First-principles data

α-cristobalite SiO2(101) surface with 4.9 single silanol groups per nm², surface O atom (bonded to H and Si, and to V of the adsorbate; level with the adsorbate-free surface's top heavy atom) beside the adsorbed product of the step O-VCl3* + H2O + H2O → O-VCl2(OH)* + HCl + H2O (earlier: VCl4 binds at O-H and loses Cl as HCl), surface coverage 0.61 nm⁻² by r²SCAN on r²SCAN+rVV10 geometries (remark: the product may have lower forms) => Bader charge of O (ground state) -1.42 e, Bader charge of O (with the core hole, counting its charge) -1.01 e
m-HfO2, strontium-on-hafnium substitution next to a fluorine-on-oxygen substitution, O site (3 × Hf, 2.04–2.14 Å), q = -1 by r2SCAN meta-GGA => Bader charge of O (one atom 2.3 Å from the defect's centre) -1.35 e, Bader charge of O (one atom 2.4 Å from the defect's centre) -1.29 e, Bader charge of O (one atom 2.5 Å from the defect's centre) -1.29 e, Bader charge of Hf (one atom 2.7 Å from the defect's centre) 2.65 e, Bader charge of O (one atom 2.8 Å from the defect's centre) -1.35 e, Bader charge of O (one atom 3.0 Å from the defect's centre) -1.34 e
W(110)–monoclinic HfO2(010)–W(110) junction with O added at an areal density of 5.6 nm⁻², O atom (bonded to 2 Hf at 2.05 to 2.17 Å and 2 W at 2.08 to 2.34 Å; 2.4 Å from the defect's centre; 1.8 Å into the monoclinic HfO2(010) from the electrode's outer plane) at interstitial H (1.3 Å outside the electrode's outer plane) in a stack by r2SCAN meta-GGA (remark: one small model of the interface) => Bader charge of O (ground state) -1.30 e, gain of electrons on the atom with a core hole (in the bands within about 1 eV of the Fermi level) -0.01
HfZrO4 (space group Pc), Si on Hf's site next to Ta on Hf's site, polar orthorhombic phase, Hf and Zr in alternate (001) planes, charge +1 by r2SCAN meta-GGA => Bader charge of O (one atom 2.9 Å from the defect's centre, the higher in value of 2 sorts there) -1.29 e, Bader charge of O (mean over 2 atoms 3.2 Å from the defect's centre) -1.31 e, Bader charge of O (one atom 3.4 Å from the defect's centre) -1.31 e, Bader charge of O (one atom 3.7 Å from the defect's centre) -1.47 e, Bader charge of O (one atom 3.9 Å from the defect's centre) -1.28 e, Bader charge of O (one atom 4.1 Å from the defect's centre) -1.34 e
cubic In2O3, tungsten-on-indium substitution next to a carbon-on-oxygen substitution, In site (6 × O, 2.13–2.23 Å), q = +3 by r2SCAN meta-GGA => Bader charge of O (one atom 3.7 Å from the defect's centre) -1.27 e, Bader charge of O (one atom 3.8 Å from the defect's centre) -1.27 e, Bader charge of In (mean over 2 atoms 3.8 Å from the defect's centre) 1.94 e, Bader charge of O (one atom 3.9 Å from the defect's centre) -1.27 e, Bader charge of In (one atom 4.1 Å from the defect's centre) 1.93 e
clean (0001) surface of hexagonal La2O3, surface O atom (bonded to 3 La, and to C of the adsorbate; 0.5 Å above the adsorbate-free surface's top heavy atom) beside intact adsorbed acetic acid, surface coverage 0.83 nm⁻² by r²SCAN on r²SCAN+rVV10 geometries (remark: at best metastable, as a reacted form is lower) => Bader charge of O (ground state) -1.30 e
surface-fluorinated bixbyite Y2O3(111) (3.1 F_br/nm²), O atom (in C5H7O2; bonded to C, and to 2 Y of the surface) of reacted acetylacetone (enol) (split into C5H7O2 (on Y) and H (on O)), surface coverage 0.52 nm⁻² by r²SCAN on r²SCAN+rVV10 geometries (remark: other products may be lower) => Bader charge of O (ground state) -1.29 e, Bader charge of O (with the core hole, counting its charge) -0.77 e, adsorbate's gain of Bader electrons with the core hole (which overstates the charge transfer) 0.14
baddeleyite (ZrO2), titanium-on-zirconium substitution next to a nitrogen-on-oxygen substitution, O site (3 × Zr, 2.05–2.16 Å), q = +3 by r2SCAN meta-GGA => Bader charge of O (one atom 4.2 Å from the defect's centre) -1.35 e
wurtzite BeO (space group P63mc), hydrogen interstitial next to a boron-on-beryllium substitution, in the q = 0 charge state by r2SCAN meta-GGA => Bader charge of O (one atom 1.6 Å from the defect's centre) -1.68 e, Bader charge of O (mean over 2 atoms 1.7 Å from the defect's centre) -1.68 e, Bader charge of Be (mean over 2 atoms 1.8 Å from the defect's centre) 1.73 e, Bader charge of O (mean over 3 atoms 2.3 Å from the defect's centre) -1.71 e, Bader charge of Be (mean over 2 atoms 2.3 Å from the defect's centre) 1.72 e, Bader charge of Be (one atom 2.7 Å from the defect's centre) 1.72 e
a-Ta2O5 (4.7 OH/nm²), surface O atom (bonded to 2 Ta; 2.0 Å below the adsorbate-free surface's top heavy atom) beside the adsorbed product of the step O-H* + O-AlMe2* → (O)2AlMe* + CH4 (earlier: AlMe3 monomer binds at O-H and loses Me as CH4), surface coverage 0.79 nm⁻² by r²SCAN on r²SCAN+rVV10 geometries (remark: one small patch, and a learned potential made the glass; the surface is metastable, as it has a lower form; the product may have lower forms) => Bader charge of O (ground state) -1.17 e, Bader charge of O (with the core hole, counting its charge) -0.72 e
Si2N2O (space group Cmc21), vacancy of O next to interstitial H, charge +1, atom: O with 2 Si at 1.62 Å, 3.2 Å from the defect by r2SCAN meta-GGA (remark: the H fills the vacancy) => Bader charge of O (ground state) -1.64 e, change in the Bader charge of O (from the perfect crystal) 0.00 e
sapphire (Al2O3), hafnium-on-aluminum substitution next to a hafnium-on-aluminum substitution, in the q = -2 charge state by r2SCAN meta-GGA => Bader charge of O (one atom 5.1 Å from the defect's centre) -1.65 e, Bader charge of Al (one atom 5.6 Å from the defect's centre) 2.51 e
bare θ-TaN(0001), ending in Ta, O atom (in C6MoO6; bonded to C, and to 2 Ta of the surface; one of 2 alike) of reacted Mo(CO)6 (split into C5MoO5 (on Ta) and CO (on Ta)), surface coverage 1.12 nm⁻² by r²SCAN on r²SCAN+rVV10 geometries (remark: the surface is metastable, as it has a lower form; other products may be lower) => Bader charge of O (ground state) -1.20 e, Bader charge of O (with the core hole, counting its charge) -0.79 e, adsorbate's gain of Bader electrons with the core hole (which overstates the charge transfer) 0.87, range of the initial-state O 1s shifts over the like atoms (highest less lowest) 0.22 eV
rhombohedral LaAlO3, aluminum vacancy defect next to a magnesium-on-aluminum substitution, charge -2, atom: O with 1 O at 1.49 Å, 1 Al at 2.09 Å and 4 La at 2.59 to 2.82 Å, 1.8 Å from the defect by r2SCAN meta-GGA => Bader charge of O (ground state) -0.82 e, change in the Bader charge of O (from the perfect crystal) 0.73 e
an extra O atom in amorphous Ru80P20, in one cell, at the highest saddle of the easiest endless path, with nearby atoms Ru 1.98, Ru 1.98, Ru 1.98, Ru 2.02, Ru 2.41 Å away by r2SCAN meta-GGA (remark: a learned potential made the glass) => Bader charge of O -0.98 e, rough partial volume of O 8.0 Å³, largest displacement of a host atom (one of Ru) 0.91 Å
bare r-TiO2(110) (rutile phase), surface O atom (bonded to Ti, and to Mo of the adsorbate; 0.7 Å above the adsorbate-free surface's top heavy atom) beside reacted MoF6 (split into F4MoO (with O from the slab, on O and Ti) and 2 × F (on Ti)), surface coverage 0.87 nm⁻² by r²SCAN on r²SCAN+rVV10 geometries (remark: other products may be lower) => Bader charge of O (ground state) -1.00 e, Bader charge of O (with the core hole, counting its charge) -0.67 e
hydroxylated w-ZnO(0001) with a bridging OH coverage of 5.6 nm⁻², surface O atom (bonded to 2 H and Zn; donating an H bond to Cl, donating an H bond to O; 0.7 Å above the adsorbate-free surface's top heavy atom) beside reacted SiHCl3 (split into Cl2HSi (on O) and Cl (on Zn)), surface coverage 0.92 nm⁻² by r²SCAN on r²SCAN+rVV10 geometries (remark: the slab has an unscreened polarization field; other products may be lower) => Bader charge of O (ground state) -1.33 e, Bader charge of O (with the core hole, counting its charge) -1.09 e
zircon-type HfSiO4, oxygen divacancy, in the q = +2 charge state by r2SCAN meta-GGA (remark: the vacancy's electrons may be shared out unevenly) => Bader charge of O (mean over 4 atoms 4.0 Å from the defect's centre) -1.48 e, Bader charge of O (mean over 2 atoms 5.4 Å from the defect's centre) -1.44 e
clean β-Si3N4(10-10) slab, O atom (bonded to 2 H, and to Si of the surface) of intact adsorbed H2O, surface coverage 0.76 nm⁻² by r²SCAN on r²SCAN+rVV10 geometries => Bader charge of O (ground state) -1.42 e
amorphous ZrO2 layer between (001)-oriented TiN electrodes with an additional 5.2 oxygen atoms per square nanometre, O atom (bonded to 3 Zr at 2.00 to 2.25 Å; 1.9 Å from the defect's centre; 5.3 Å into the amorphous ZrO2 from the electrode's outer plane) at an O vacancy (4.1 Å into the amorphous ZrO2 from the electrode's outer plane) in a stack by r2SCAN meta-GGA (remark: one small model of the interface; includes a wider rearrangement of the stack; atoms move off their sites; a lower structure may be missing) => Bader charge of O (ground state) -1.28 e, gain of electrons on the atom with a core hole (in the bands within about 1 eV of the Fermi level) 0.00